With r2SCAN + transition-state theory with r2SCAN vibrations, we obtain for LaAl2 (Fd-3m, No. 227) (stoichiometric composition) (remark: this method missed its lab check on diffusion in compounds; a lower path may exist) an Ea of the net-transport (non-tracer) diffusivity of La at 300 °C of 2.02 eV, a log₁₀ of the La diffusivity for net mass transport (not the tracer diffusivity) in cm²/s at 100 °C of -30.1, a log₁₀ of the La diffusivity for net mass transport (not the tracer diffusivity) in cm²/s at 300 °C of -20.6, a log₁₀ of the La diffusivity for net mass transport (not the tracer diffusivity) in cm²/s at 400 °C of -17.9, an Arrhenius prefactor of the net-transport (non-tracer) diffusivity of La of 0.002 cm²/s and a diffusion activation volume of La, net mass transport rather than tracer of 1.08 atomic volumes.
With RPBE + transition-state theory with r2SCAN vibrations, we obtain for LaSi2 (I41/amd) (0.2 at.% excess Si) (remark: the same calculation in r2SCAN missed its lab check on diffusion in compounds; leaves out a mechanism that could be faster; a lower path may exist) an Arrhenius activation energy of the basal-plane mass-transport diffusion coefficient of La (not the tracer coefficient) at 300 °C of 2.78 eV, a log10 of the mass-transport (not tracer) diffusion coefficient of La in cm²/s at 100 °C in the basal plane of -40.0, a log10 of the mass-transport (not tracer) diffusion coefficient of La in cm²/s at 300 °C in the basal plane of -26.9 and a log10 of the mass-transport (not tracer) diffusion coefficient of La in cm²/s at 400 °C in the basal plane of -23.3.